DFT results

Ba₂RhZn [#194] by vdW-DF3-opt2 => volume 35 Å³ per atom
ZrW₇ [#229], (211) face by r2SCAN => surface energy 3.4 J/m²
Ca₂V₃O₈ [#12] by r²SCAN+U+rVV10 (remark: without scattering by spins) => lattice thermal conductivity along a at 300 K by the Boltzmann equation in r2SCAN+U 6.09 W/(m K), lattice thermal conductivity along b at 300 K by the Boltzmann equation in r2SCAN+U 6.22 W/(m K), lattice thermal conductivity along c at 300 K by the Boltzmann equation in r2SCAN+U 6.98 W/(m K), mean lattice thermal conductivity with one isotope of each element at 300 K by the Boltzmann equation in r2SCAN+U 6.51 W/(m K), lattice thermal conductivity in its best direction at 300 K by the Boltzmann equation in r2SCAN+U 7.20 W/(m K)
tusionite (MnSn(BO₃)₂) by r2SCAN => density 4.79 g/cm³, energy above competing phases -16 meV/atom, cohesive energy 5.87 eV/atom; vs observed: density = 4.73 g/cm³ (tusionite, dolomite type, measured specific gravity)
AgCuHgSnTe4 [I-4] by HSE06 => formation energy -0.3 eV per atom
Rb2OsO2F4 [I4/mmm], (101) surface by r²SCAN+rVV10 => ionization energy 5.3 eV
Na2LiBe2F7 [P-421m] by r2SCAN => formation energy -3.3 eV per atom
Fe₉O₁₀ [#2], double counting: fixed, bands: pbesol, kelvin: 600, wavelength: 633 by PBEsol+DMFT at 600 K with no U on the anions and a fixed double counting, paramagnetic, from the conductivity under 0.5 eV (remark: as a metal, which may be false) => plasma energy of the conductivity under 0.5 eV by DMFT 1.83 eV